DFT results

rutile TiO2 (P42/mnm) by DFT-PBEsol → length of lattice vector a 4.594 angstrom, c 2.943 angstrom, density 4.271 g cm⁻³, average nearest-neighbor distance 1.944 angstrom; vs experiment: a = 4.593, c = 2.961 Å (rutile), density 4.17 g/cm³ (rutile)
ordered Cd0.5Zn0.5Te (No. 8), biaxially strained by -3% in the (001) plane by MACE-MPA-0+D3(BJ) (machine-learned potential) → average volume per atom 30.8 Å^3/atom
In6PAs4Sb (No. 156), +2.4% [0001] uniaxial strain by DFT-PBE → strain-induced change in total energy 4.142 meV per atom, σ_uniaxial (tensile > 0) 1.918 GPa
Mg6CuMnO8 (No. 123) by PBE+U → largest single-site spin moment (m_max) 4.420 μ_B